DFT results

Formula & Symmetry & System & Method & Remark & Result & experiment \\
\hline
CdGeO$_3$ ilmenite & No. 148 & neutral point defect Va$_{O}$ & HSE06 & - & change of the net moment by a vacancy 0.00 μB & - \\
24R-SiC & R3m & Fe on Si's site & the study of a defect (r2SCAN, against HSE06's band edges) & - & defect's formation energy in mid-gap, under the growth that favours it 3.39 eV & - \\
Gd7 In1 Mo12 O48 & No. 8 & - & r2SCAN & - & formation energy -2.60 eV/atom & - \\
Cd1 Mg2 Se2 Te1 (3 1 0) surface & No. 36 & - & r2SCAN & - & surface energy 0.38 J/m2 & - \\
Ca1 P2 Sn2 & No. 194 & - & a fit to the RPA's screening (on r2SCAN's bands) & - & inverse range of the screening 1.15 Å⁻¹ & - \\
Au1 Ti6 Zn1 & No. 225 & - & r2SCAN & the magnetic order is undecided & magnetic moment 0.28 μB/atom & - \\
Sn5 Te6 (1 1 $\bar{1}$) surface & No. 12 & - & r2SCAN+rVV10 & - & surface energy 0.35 J/m2 & - \\
Mo2Fe3Si & P63/mmc & (11-20) surface & r2SCAN & on (11−20), N next to Fe, H to Fe and Mo & barrier to splitting adsorbed NH3 in r2SCAN 0.91 eV; energy of NH3's fragments side by side in r2SCAN -1.17 eV; transition-state energy for splitting NH3 in r2SCAN -0.092 eV & - \\
breyite (CaSiO$_3$) & No. 2 & (0 0 1) surface plane & r2SCAN & - & ionization potential 6.59 eV & - \\
Al1 Hf1 & No. 225 & - & r2SCAN & - & density 8.17 g/cm³; cohesive energy 4.75 eV/atom; states at Fermi level 0.764 per eV per atom & Al1 Hf1 (amorphous): density = 8.34 g/cm³ (mechanically alloyed powder, hot pressed to full density) \\
C1 La5 S4 & No. 87 & - & r2SCAN+rVV10 & - & volume 24.6 Å³/atom & - \\
In32 La1 O72 Sc15 & No. 143 & - & HSE06 & - & calculated band gap 3.96 eV & - \\
Cu19 Sn16 (1 0 0) surface & No. 1 & - & r2SCAN & - & surface energy 0.81 J/m2 & - \\
KHgSb & P63/mmc & (11-24) surface & r2SCAN & - & ionization potential 4.08 eV & - \\
KCu7Ga8O16 & C2/m & (20-1) surface & r2SCAN & - & surface energy 0.68 J/m2 & - \\
YIrSi & Pnma & - & r2SCAN & - & bulk modulus 152 GPa & - \\